Simulation summary

Crystal  Symmetry  Theory  Result
HgNaSb  P6₃/mmc, hexagonal  r2SCAN+rVV10  volume 28 Å³ per atom
BBaH₄I  R3m, rhombohedral  r2SCAN  magnetic moment per atom 0.0 μB/atom
BaIn₂  Imma, orthorhombic  anisotropic Eliashberg theory in PBEsol  T_c obtained by solving the anisotropic Eliashberg equations 0.0 K
HfS₆Ti₂  P2₁/m, monoclinic  r2SCAN  formation energy from the elements -1.6 eV per atom